DFT results

According to PBEsol, a (10-11)-oriented surface of CaO3Ti (No. 148) (film thickness 8.7 Å) has an ionization potential of 4.96 eV.